Task: estimate the r2SCAN+rVV10 result for the etch step *PH + HF(g) → F (on 1 In) + *PH-H (HF splitting its H-F bond; once the site has reacted with 1 HF) on clean InP(110) surface (1.47 nm² cell) (remark: the saddle covers only a later part of the step; charges from the smooth valence density).
Answer: Bader charge of the reacting In atom at the transition state 1.28 e, Bader charge of the reacting P atom at the transition state -0.07 e, Bader charge of the reacting F atom at the transition state -0.72 e and Bader charge of the reacting H atom at the transition state 0.36 e

Task: estimate the r2SCAN+rVV10 result for the etch step (*As)2(*AsH)InF → the surface without it + InF(g) (InF leaving; once the site has reacted with 1 HF) on clean InAs(110) (1.57 nm² cell) (remark: it's only for a move to another site; the saddle may be that of another motion).
Answer: Bader charge of the reacting In atom at the transition state 0.95 e

Task: estimate the r2SCAN+rVV10 result for the reaction H* + H* → H2(g) (recombinative desorption) at two bonded surface atoms (In-H and N-H) on otherwise clean InN(10-10) (1.61 nm² cell).
Answer: Bader charge of the reacting In atom at the transition state 1.53 e and Bader charge of the reacting N atom at the transition state -1.47 e